Calculated properties

Formula & Symmetry & Functional & Energy separation between the two highest valence bands [eV] \\
\hline
rhombohedral Tl$_{4}$Nd$_{3}$DyS$_{8}$ & R$\bar{3}$m & r2SCAN+rVV10 & 0.61 \\
full-Heusler Fe$_{2}$NbAl & Fm$\bar{3}$m & r²SCAN & 0.00 \\
monoclinic BaAl$_{4}$Te$_{7}$ & Pc & r2SCAN+rVV10 & 0.00 \\
monoclinic C$_{6}$H$_{6}$F$_{4}$N$_{2}$O$_{3}$ & P2$_{1}$ & r2SCAN+rVV10 & 0.00 \\
Sr4Nb3O10(PO4) & P1 & r²SCAN & 0.66 \\
cubic NbFeRuAl & F$\bar{4}$3m & r²SCAN & 0.00 \\
Ca3Ga3SbSi2O14 & P321 & r²SCAN & 0.00 \\
rhombohedral ordered Rb$_{0.8}$Na$_{0.2}$H & R$\bar{3}$m & r²SCAN & 0.02 \\
triclinic C$_{15}$H$_{19}$NO$_{2}$ & P$\bar{1}$ & r2SCAN+rVV10 & 0.00 \\
cubic Fr$_{2}$TlYF$_{6}$ & Fm$\bar{3}$m & r²SCAN & 2.02 \\
monoclinic Tl₂Pb₂US₆ (thallium lead uranium sulfide) & C2/m & r2SCAN+rVV10 & 0.05 \\
perovskite LuGaO3 & Pnma & r²SCAN & 0.00 \\